First-principles data

Task: estimate the r2SCAN+rVV10 with HSE06 band edges result for P-3m1 Nd2O3(01-11) on Fd-3m Si(111), fit 2 (remark: 4f levels left out).
Answer: valence band offset of Nd2O3 with respect to Si -3.07 eV and conduction band offset of Nd2O3 with respect to Si 1.08 eV

Task: estimate the r2SCAN+rVV10 with HSE06 band edges result for the tetragonal PbTiO3(210)/PbFCl-type CaHBr(001) heterojunction.
Answer: valence band offset of PbTiO3 with respect to CaHBr 0.971 eV and conduction band offset of PbTiO3 with respect to CaHBr -1.33 eV

Q: What does r2SCAN+rVV10 with HSE06 band edges give for the hexagonal CdSe(11-20)/rhombohedral RbLuO2(10-14) heterojunction?
A: The valence band offset of CdSe with respect to RbLuO2 is 0.266 eV and the conduction band offset of CdSe with respect to RbLuO2 is -3.45 eV.

Q: What does r2SCAN+rVV10 with HSE06 band edges give for the half-Heusler YPtSb(110)/cubic BaSnO3(110) heterojunction, fit 2?
A: The valence band offset of YPtSb with respect to BaSnO3 is 3.61 eV and the conduction band offset of YPtSb with respect to BaSnO3 is 1.67 eV.

Q: What does r2SCAN+rVV10 with HSE06 band edges give for Fm-3m Rb2S(110) on Fd-3m CoAl2O4(110), fit 2?
A: The valence band offset of Rb2S with respect to CoAl2O4 is 0.668 eV and the conduction band offset of Rb2S with respect to CoAl2O4 is -1.46 eV.

Task: estimate the r2SCAN+rVV10 with HSE06 band edges result for the trigonal Mg3Nb6O11(10-10)/β-FeSi2(110) heterojunction.
Answer: valence band offset of Mg3Nb6O11 with respect to FeSi2 -0.346 eV and conduction band offset of Mg3Nb6O11 with respect to FeSi2 -0.787 eV

Q: What does r2SCAN+rVV10 with HSE06 band edges give for the monoclinic Bi2In4S9(100)/cubic AlP(110) heterojunction?
A: The valence band offset of Bi2In4S9 with respect to AlP is -1.71 eV and the conduction band offset of Bi2In4S9 with respect to AlP is -1.67 eV.

Q: What does r2SCAN+rVV10 with HSE06 band edges give for the pyrochlore Ca2Ta2O7(110)/SiC(110) (F-43m) heterojunction?
A: The valence band offset of Ca2Ta2O7 with respect to SiC is -1.07 eV and the conduction band offset of Ca2Ta2O7 with respect to SiC is 0.418 eV.

Q: What does r2SCAN+rVV10 with HSE06 band edges give for the tetragonal CuAlS2(101)/ferroelectric orthorhombic HfO2(210) heterojunction?
A: The valence band offset of CuAlS2 with respect to HfO2 is 3.11 eV and the conduction band offset of CuAlS2 with respect to HfO2 is 0.202 eV.

Task: estimate the r2SCAN+rVV10 with HSE06 band edges result for the orthorhombic Li2PdO2(001)/cubic La2O3(110) heterojunction.
Answer: valence band offset of Li2PdO2 with respect to La2O3 0.846 eV and conduction band offset of Li2PdO2 with respect to La2O3 -0.818 eV

Q: What does r2SCAN+rVV10 with HSE06 band edges give for F-43m LiZnN(110) on P42/mnm GeO2(100)?
A: The valence band offset of LiZnN with respect to GeO2 is 3.58 eV and the conduction band offset of LiZnN with respect to GeO2 is 1.73 eV.

Task: estimate the r2SCAN+rVV10 with HSE06 band edges result for the orthorhombic ZrGeTe4(010)/cubic GaAs(110) heterojunction.
Answer: valence band offset of ZrGeTe4 with respect to GaAs -0.0660 eV and conduction band offset of ZrGeTe4 with respect to GaAs -0.734 eV

Q: What does r2SCAN+rVV10 with HSE06 band edges give for P4/nmm WO3(001) on I4/mmm Ca2ZnN2(001)?
A: The valence band offset of WO3 with respect to Ca2ZnN2 is -2.11 eV and the conduction band offset of WO3 with respect to Ca2ZnN2 is -2.04 eV.

Q: What does r2SCAN+rVV10 with HSE06 band edges give for Cmcm InBr(110) on Fd-3m Si(110), fit 2?
A: The valence band offset of InBr with respect to Si is -0.0627 eV and the conduction band offset of InBr with respect to Si is 0.128 eV.

Q: What does r2SCAN+rVV10 with HSE06 band edges give for the 4H SiC(10-10)/orthorhombic SrCaSn(100) heterojunction, fit 2?
A: The valence band offset of SiC with respect to SrCaSn is -1.67 eV and the conduction band offset of SiC with respect to SrCaSn is 0.851 eV.

Q: What does r2SCAN+rVV10 with HSE06 band edges give for F-43m ZnTe(110) on P21/m PbTi3O7(100)?
A: The valence band offset of ZnTe with respect to PbTi3O7 is 1.14 eV and the conduction band offset of ZnTe with respect to PbTi3O7 is -0.111 eV.

Q: What does r2SCAN+rVV10 with HSE06 band edges give for the cubic PbSe(110)/cubic CaF2(110) heterojunction?
A: The valence band offset of PbSe with respect to CaF2 is 5.13 eV and the conduction band offset of PbSe with respect to CaF2 is -4.05 eV.

Task: estimate the r2SCAN+rVV10 with HSE06 band edges result for the cubic Cu3NbS4(110)/cubic Ge(110) heterojunction.
Answer: valence band offset of Cu3NbS4 with respect to Ge -1.58 eV and conduction band offset of Cu3NbS4 with respect to Ge 0.332 eV

Q: What does r2SCAN+rVV10 with HSE06 band edges give for Fm-3m Ba2MgWO6(110) on P42/mnm SnO2(100)?
A: The valence band offset of Ba2MgWO6 with respect to SnO2 is 0.0229 eV and the conduction band offset of Ba2MgWO6 with respect to SnO2 is 1.46 eV.

Task: estimate the r2SCAN+rVV10 with HSE06 band edges result for Pm-3m Na3OCl(110) on Pnma GeSe(001).
Answer: valence band offset of Na3OCl with respect to GeSe -1.10 eV and conduction band offset of Na3OCl with respect to GeSe 1.23 eV

Task: estimate the r2SCAN+rVV10 with HSE06 band edges result for the cubic CeO2(110)/orthorhombic GeSe(001) heterojunction.
Answer: valence band offset of CeO2 with respect to GeSe -1.45 eV and conduction band offset of CeO2 with respect to GeSe 0.695 eV

Q: What does r2SCAN+rVV10 with HSE06 band edges give for the hexagonal Si3N4(0001)/rhombohedral YOF(0001) heterojunction?
A: The valence band offset of Si3N4 with respect to YOF is 2.64 eV and the conduction band offset of Si3N4 with respect to YOF is 1.78 eV.

Q: What does r2SCAN+rVV10 with HSE06 band edges give for the orthorhombic Rb2Se3(010)/orthorhombic GeSe(001) heterojunction, fit 2?
A: The valence band offset of Rb2Se3 with respect to GeSe is -0.309 eV and the conduction band offset of Rb2Se3 with respect to GeSe is -0.0964 eV.

Task: estimate the r2SCAN+rVV10 with HSE06 band edges result for the cubic MgAl2O4(100)/tetragonal BaHfN2(001) heterojunction.
Answer: valence band offset of MgAl2O4 with respect to BaHfN2 -3.73 eV and conduction band offset of MgAl2O4 with respect to BaHfN2 1.39 eV